Formula; Symmetry; Case; Method; Remark; Result
Zn2CaN2; P-3m1; p-type transport; HSE06 + spin-orbit coupling; -; "thermoelectric power (TEP) at 600 K with doping of 1e+18 per cubic centimetre 633 μV/K; thermoelectric power (TEP) at 600 K with doping of 1e+19 per cubic centimetre 435 μV/K; thermoelectric power (TEP) at 600 K with doping of 1e+20 per cubic centimetre 246 μV/K; thermoelectric power (TEP) at 600 K with doping of 1e+21 per cubic centimetre 108 μV/K"
K2B12H12; Fm-3; electrons; r2SCAN + spin-orbit coupling; -; "thermoelectric power (TEP) at 600 K with doping of 1e+18 per cubic centimetre -511 μV/K; thermoelectric power (TEP) at 600 K with doping of 1e+19 per cubic centimetre -315 μV/K; thermoelectric power (TEP) at 600 K with doping of 1e+20 per cubic centimetre -137 μV/K"
Ba2SrO3; P-3m1; holes; HSE06 + spin-orbit coupling; -; "thermoelectric power (TEP) at 600 K with doping of 1e+18 per cubic centimetre 827 μV/K; thermoelectric power (TEP) at 600 K with doping of 1e+19 per cubic centimetre 629 μV/K; thermoelectric power (TEP) at 600 K with doping of 1e+20 per cubic centimetre 431 μV/K; thermoelectric power (TEP) at 600 K with doping of 1e+21 per cubic centimetre 240 μV/K"
clinopyroxene magnesium metagermanate; C2/c; n-type carriers; r2SCAN + spin-orbit coupling; -; "thermoelectric power (TEP) at 600 K with doping of 1e+18 per cubic centimetre -460 μV/K; thermoelectric power (TEP) at 600 K with doping of 1e+19 per cubic centimetre -266 μV/K; thermoelectric power (TEP) at 600 K with doping of 1e+20 per cubic centimetre -102 μV/K"
BaTiAs2O8; C2/m; n-type carriers; r2SCAN + spin-orbit coupling; -; "thermoelectric power (TEP) at 600 K with doping of 1e+18 per cubic centimetre -666 μV/K; thermoelectric power (TEP) at 600 K with doping of 1e+19 per cubic centimetre -468 μV/K; thermoelectric power (TEP) at 600 K with doping of 1e+20 per cubic centimetre -271 μV/K; thermoelectric power (TEP) at 600 K with doping of 1e+21 per cubic centimetre -90 μV/K"
ordered Cd0.5Zn0.5Se; P-4m2; p-type transport; HSE06 + spin-orbit coupling; -; "thermoelectric power (TEP) at 600 K with doping of 1e+18 per cubic centimetre 585 μV/K; thermoelectric power (TEP) at 600 K with doping of 1e+19 per cubic centimetre 390 μV/K; thermoelectric power (TEP) at 600 K with doping of 1e+20 per cubic centimetre 214 μV/K; thermoelectric power (TEP) at 600 K with doping of 1e+21 per cubic centimetre 86 μV/K"
C2H4AgN5O5; Cc; p-type transport; r2SCAN + spin-orbit coupling; The holes are so heavy that they may hop rather than move in bands, which the calculation assumes; "thermoelectric power (TEP) at 600 K with doping of 1e+18 per cubic centimetre 808 μV/K; thermoelectric power (TEP) at 600 K with doping of 1e+19 per cubic centimetre 610 μV/K; thermoelectric power (TEP) at 600 K with doping of 1e+20 per cubic centimetre 411 μV/K; thermoelectric power (TEP) at 600 K with doping of 1e+21 per cubic centimetre 209 μV/K"
lead zirconium oxide; Amm2; p-type transport; r2SCAN + spin-orbit coupling; -; "thermoelectric power (TEP) at 600 K with doping of 1e+18 per cubic centimetre 565 μV/K; thermoelectric power (TEP) at 600 K with doping of 1e+19 per cubic centimetre 369 μV/K; thermoelectric power (TEP) at 600 K with doping of 1e+20 per cubic centimetre 198 μV/K; thermoelectric power (TEP) at 600 K with doping of 1e+21 per cubic centimetre 127 μV/K"